Calculated properties

We ran rev-vdW-DF2 on AlHCp adsorbed on Al/Ru-terminated RuAl(110) (remark: an adsorbate's ring lies on the surface, and has nearly left its metal; some starts fell apart, so it may be short-lived) and found that its smallest bond length between Al of the adsorbate and Ru of the surface is 2.44 Å, its shortest bond from adsorbate Al to surface Al is 2.57 Å, its smallest bond length between C of the adsorbate and Ru of the surface is 2.23 Å, its smallest bond length between H of the adsorbate and Ru of the surface is 1.69 Å, its longest C–C bond in the adsorbed species is 1.53 Å and its d(Al–C) in the adsorbate is 2.06 Å.